{"formula": "AsCl₂Hg₃P", "sg": "P1", "xc": "vdW-DF-C09", "remark": "doubtful: it includes the strain energy of another functional's geometry", "ΔE_mix vs. P1̄ Hg₃As₂Cl₂ and P1̄ Hg₃P₂Cl₂ [meV/atom]": 5.255}